DFT results

Within PET-OMAD-S (machine-learned potential), a neutral As vacancy (site 3 of 3) in As₅Ga₆P [#5] (relative to the pure elements, supercell of 36 atoms) is found to have an energy of formation of 2.92 eV.

Al on the Cd site (site 1 of 5) in ordered CdS₀.₂Se₀.₈ [#8] (sublattice concentration 1/15) was studied in r2SCAN, where its unit cell dimension a equals 14.23 Å, its unit-cell edge length b equals 4.297 Å, its c-axis length equals 10.55 Å, its average distance from the dopant site to its 4 nearest neighbors equals 2.392 Å and its volumetric strain based on volume per atom equals -0.415 %.

Within MACE-MPA-0 (machine-learned potential), a neutral Cu interstitial in SnGe7Se7Te [Pm] (32-atom cell, from the pure elements) (remark: doubtful: it includes the strain energy of another functional's geometry) is found to have an energy of formation of 0.48 eV.

The (100) surface plane of CFLaN₂ [#63] (5.8 Å thick) was studied in PBEsol, where its electron affinity equals 1.95 eV.